PW91 predicts that HfNi2Si2 (I4/mmm) has an average DOS within approximately ±0.4 eV of the Fermi level of 0.526 states/eV per atom.
PBE0 predicts that SeS3 (P3121) (remark: doubtful: it includes the strain energy of another functional's geometry) has an enthalpy of mixing ΔH_mix with respect to pure P3121 selenium and P3121 sulfur of 30.87 meV/atom.
LDA gives AuZr2 (I4/mmm) an average DOS within approximately ±0.2 eV of the Fermi level of 0.539 states/eV per atom and an average Fermi velocity of 4.365 10⁵ m/s.
AM05 predicts that NaBi (P4/mmm) has a cell volume per atom of 28.5 A^3/atom.
PBEsol predicts that a (11-20)-oriented hexagonal tungstia surface (P6/mmm) (12.3 Å thick film) has an electron affinity of 6.33 eV. In experiments on WO3 (P21/c), the electron affinity is 6.4 eV.
PBE predicts that a rubidium atom occupying a potassium lattice site in tetragonal potassium metaniobate (1 in every 8 substituted) (remark: doubtful: it includes the strain energy of another functional's geometry) has a substitutional energy of 0.44 eV.
PBEsol predicts that C replacing N (C_N) (site 2 of 4) in Ga5AlN6 (R3) (1 out of 24) has a substitutional energy of 3.90 eV.
PBEsol predicts that the (100) surface of YTaO4 (P21) (5.1 Å film) has an electron affinity of 3.80 eV.
PBE+D3(BJ) predicts that a two-dimensional structure of MoReS4 (C2/m) (1 layer thick) has a vacuum work function of 4.48 eV.
PBEsol predicts that In4AlP5 (R3m) has a min. optical phonon freq. at Γ (imag. as negative) of 39.54 1/cm.
PBE gives a (100)-oriented LaCu2Ge2 surface (I4/mmm) (6.4 Å thick film) a vacuum work function of 3.91 eV.
r2SCAN gives a neutral Y self-interstitial (Y_i) in yttrium orthoniobate (P21) (24-atom supercell, elemental reference states) (remark: doubtful: it includes the strain energy of another functional's geometry) a defect formation energy of 1.99 eV.